CoCr2Se4 (C2/m), -1.5% biaxial strain in the (001) plane / DFT-LDA / density of states within about 0.2 eV of the Fermi energy 0.797 states/eV per atom / spin polarization near the Fermi level 27.03 % / maximum atom-resolved spin moment 2.352 Bohr magnetons
CrF6Na (No. 225), lattice fixed to that of NaMoF6 / MS-PBEl (remark: doubtful: the average over energy may be far from the value at the Fermi level itself, and can even change the other way) / density of states within about 0.2 eV of the Fermi energy 0.993 states/eV per atom
Cs2FN2 (No. 12) / MS1 / density of states within about 0.2 eV of the Fermi energy 0.526 states/eV per atom
IrCu6 (R-3m), +1% uniaxial strain along [0001], other dimensions held / r2SCAN meta-GGA / density of states within about 0.2 eV of the Fermi energy 0.379 states/eV per atom / strain-induced change in total energy 1.050 meV/atom / uniaxial stress (+ tensile, − compressive) 3.188 GPa
IrSn2 (No. 225), ε_biax = -0.75% in the (110) plane / DFT (PBEsol) / density of states within about 0.2 eV of the Fermi energy 0.425 states/eV per atom / mean Fermi velocity ⟨vF⟩ 7.629 10⁵ m/s / strain-induced change in total energy 1.089 meV/atom / average in-plane stress (tensile positive) -1.136 GPa
BaCaSb (No. 129) / DFT (PBEsol) / density of states within about 0.2 eV of the Fermi energy 1.613 states/eV per atom
NbO (niobium(II) oxide) (No. 221), [001], [110] shear strain component = +4.5% / DFT (PBEsol) / density of states within about 0.2 eV of the Fermi energy 0.396 states/eV per atom / strain-induced change in total energy 8.850 meV/atom / τ_shear 5.162 GPa
Co4PSi3Y2 (No. 99) / DFT (PBEsol) / density of states within about 0.2 eV of the Fermi energy 0.626 states/eV per atom / spin polarization near the Fermi level 15.65 % / maximum atom-resolved spin moment 0.319 Bohr magnetons
Zr4C2AsSe (P-6m2) / GAM / density of states within about 0.2 eV of the Fermi energy 0.376 states/eV per atom
CuPdSc2 (No. 123) / r2SCAN meta-GGA / density of states within about 0.2 eV of the Fermi energy 0.646 states/eV per atom / mean Fermi velocity ⟨vF⟩ 5.419 10⁵ m/s / G_VRH 41.24 GPa / aggregate Young's modulus Y (VRH) 109.5 GPa / elastic modulus C11 150.9 GPa / elastic modulus C12 83.30 GPa
Ir6TaW (No. 187), ε_biax = +2% in the (0001) plane / DFT (PBEsol) / density of states within about 0.2 eV of the Fermi energy 0.444 states/eV per atom / strain-induced change in total energy 24.95 meV/atom / average in-plane stress (tensile positive) 13.50 GPa
Ag6Au (No. 166), under 5 GPa / OFR2 / density of states within about 0.2 eV of the Fermi energy 0.268 states/eV per atom
HgPb2SeTe2 (No. 139) / DFT-LDA / density of states within about 0.2 eV of the Fermi energy 0.226 states/eV per atom
Ag4Ir5 (No. 139) / DFT-LDA / density of states within about 0.2 eV of the Fermi energy 0.733 states/eV per atom
Nb5Se4 (No. 87), (110) in-plane biaxial strain of +3%, no out-of-plane cell relaxation / WC / density of states within about 0.2 eV of the Fermi energy 0.590 states/eV per atom
Mo2Ni (I4/mcm) / WC / density of states within about 0.2 eV of the Fermi energy 1.053 states/eV per atom